compound; symmetry; theory; remark; net moment [μB per atom]
LaPd7Cu5; Imm2, no. 44; DFT (r2SCAN); -; 0.00
CaLaFeWO6; P1; r²SCAN+U; -; 0.00
Li3Ba2TaN4; C2/c, no. 15; DFT (r2SCAN); -; 0.00
RuCu2Ga7; P4/mnc, no. 128; DFT (r2SCAN); -; 0.00
Bi2Sb2S3; R-3m, no. 166; HSE06+D3; -; 0.00
B1 lanthanum monoselenide; -; DFT (r2SCAN); -; 0.00
Te2Se; P6_3mc, no. 186; rev-vdW-DF2; -; 0.00
elpasolite K2NaInF6; -; DFT (r2SCAN); -; 0.00
ScHfSn; P6_3/mmc, no. 194; DFT (r2SCAN); -; 0.21
Sc8As4Se3; C2/m, no. 12; DFT (r2SCAN); -; 0.00
GaSb2Te4; R-3m, no. 166; r²SCAN+rVV10; -; 0.00
Ba3CuZn3; C2/m; DFT (r2SCAN); -; 0.00
RbAlSi3O8; P-1, no. 2; DFT (r2SCAN); -; 0.00
NaNdO2; I4_1/amd, no. 141; DFT (r2SCAN); 4f moments left out; 0.00
Mg2Si2As3P; C2, no. 5; HSEsol; -; 0.00
TiW2Si6; I4/mmm; DFT (r2SCAN); -; 0.00
GeAs4O12; Pbcn, no. 60; DFT (r2SCAN); -; 0.00
NaBa3Ti5Ta3O21; Cmc2_1, no. 36; DFT (LDA); -; 0.00
Mn3Cr2Si3O12 garnet; -; r²SCAN+U; -; 1.05
La3ZnO; Imma; r²SCAN+rVV10; -; 0.00
Cu2TiSe3; C2/m, no. 12; r²SCAN+rVV10; -; 0.00
Ba2HfTiO6; P4mm, no. 99; hybrid DFT (HSE06); -; 0.00
ZnCr3(SO4)6; R3, no. 146; hybrid DFT (HSE06); -; 0.24
LaInO; P4/nmm, no. 129; DFT (r2SCAN); -; 0.00
Y4Sb3S; R-3m, no. 166; r²SCAN+rVV10; -; 0.00
Pd3Ag5; R-3m, no. 166; r²SCAN+rVV10; -; 0.00
zavaritskite (BiOF); P4/nmm; r²SCAN+rVV10; -; 0.00
As2S5 (arsenic pentasulfide); Fdd2, no. 43; r²SCAN+rVV10; -; 0.00
Bi3Te4; R-3m, no. 166; r²SCAN+rVV10; -; 0.00
LiSn3Se4; I4/mmm, no. 139; r²SCAN+rVV10; -; 0.00
CaZn; Cmcm, no. 63; DFT (r2SCAN); -; 0.00
Lu4As2O9; P1, no. 1; r²SCANh; -; 0.00